First-principles data

crystal	space group	case	method	remark	result
La3GaO	Pm-3m	-	DFT (PBEsol)	-	average DOS within approximately ±0.4 eV of the Fermi level 0.693 states/eV per atom
SrPt4Ag	F-43m	-	r2SCAN+SOC	-	average DOS within approximately ±0.4 eV of the Fermi level 0.519 states/eV per atom
Hf2ZrS2Te2Se2	C2/m	-	DFT-LDA	-	average DOS within approximately ±0.4 eV of the Fermi level 0.200 states/eV per atom
PtSi2	Fm-3m	-	HSE06 hybrid DFT	-	average DOS within approximately ±0.4 eV of the Fermi level 0.222 states/eV per atom
ordered Zr0.5Ti0.5Te3	Pm	-	r2SCAN+D3(BJ)	-	average DOS within approximately ±0.4 eV of the Fermi level 0.280 states/eV per atom; largest normal-mode wavenumber at the simulation cell's Brillouin-zone center 258.0 cm^-1; energy relative to the composition-weighted average of ZrTe3 and TiTe3 in their P21/m forms 4.781 meV atom⁻¹
Zr2Se	Cmcm	-	GFN1-xTB (tight binding)	doubtful: it relaxed to a cell whose proportions differ from the given one's by over 8%	average DOS within approximately ±0.4 eV of the Fermi level 4.255 states/eV per atom
YFeSi2	C2/m	-	r2SCAN+rVV10	-	average DOS within approximately ±0.4 eV of the Fermi level 0.641 states/eV per atom
Ba2MgZnAl	Cm	-	DFT (PBEsol)	-	average DOS within approximately ±0.4 eV of the Fermi level 0.754 states/eV per atom; largest normal-mode wavenumber at the simulation cell's Brillouin-zone center 274.3 cm^-1; energy relative to the composition-weighted average of Ba2Zn2Al and Ba2Mg2Al in their Immm forms 11.58 meV atom⁻¹
Y6In3PN2	C2/m	-	HSE06 hybrid DFT	-	average DOS within approximately ±0.4 eV of the Fermi level 0.354 states/eV per atom
CdInGa4	I-4m2	-	HISS	-	average DOS within approximately ±0.4 eV of the Fermi level 0.324 states/eV per atom
LaPtSn	P-6m2	-	WC	-	average DOS within approximately ±0.4 eV of the Fermi level 0.599 states/eV per atom
Ga2AlN2Sb	P3m1	-	HSE06 hybrid DFT	-	average DOS within approximately ±0.4 eV of the Fermi level 0.147 states/eV per atom
Zr3CuAu2Ga3Sn3	P-1	(010) plane strained biaxially by -3%, remaining dimensions unchanged	DFT (PBEsol)	-	average DOS within approximately ±0.4 eV of the Fermi level 0.385 states/eV per atom; strain-induced change in total energy 30.56 meV atom⁻¹; average of the two in-plane principal stresses (tension taken as positive) -9.677 GPa
ZnTe	P6_3/mmc	-	AM05	-	average DOS within approximately ±0.4 eV of the Fermi level 0.323 states/eV per atom
MgAg2Se4	I4_1/a	-	DFT-LDA	doubtful: the average over energy may be far from the value at the Fermi level itself, and can even change the other way	average DOS within approximately ±0.4 eV of the Fermi level 0.314 states/eV per atom
Hf4PbGeAs6	I-42m	-	DFT-LDA	-	average DOS within approximately ±0.4 eV of the Fermi level 0.383 states/eV per atom